Simulation summary

κ-Ga$_2$O$_3$ (011) surface (space group No. 33) by DFT (r2SCAN) (remark: may be polar) → surface energy per unit area 1.14 J m⁻²
HfV$_2$O$_7$ (021) surface (space group No. 5) by DFT (r2SCAN) (remark: perhaps lowered by a distortion) → surface energy per unit area 0.93 J m⁻²
Ge2TeI2 (space group R-3m) by r2SCAN+rVV10 → ρ$_{calc}$ 5.48 g/cm3, signed distance to the hull of all other phases (positive above) 35 meV atom⁻¹, atomisation energy per atom 2.86 eV atom⁻¹
Ti$_4$GeBi$_2$ (space group No. 140) by DFT (r2SCAN) → formation enthalpy -0.43 eV atom⁻¹
Ca$_3$PbS$_4$ (space group No. 65) by G₀W₀@r2SCAN, before the exciton → calculated G₀W₀ quasiparticle gap (excitonic effects neglected) 3.84 eV
NbPd7Zn7KF48 (space group P1) by r2SCAN0 → calculated energy band gap 5.12 eV
BeGa2Te4 (space group I-4) by r2SCAN+rVV10 → magnetization M 0.00 μB per atom
Ca$_7$Mn$_{16}$ZnAs$_{16}$ (space group No. 8) by DFT (r2SCAN) → atomic volume 21.5 Å3/atom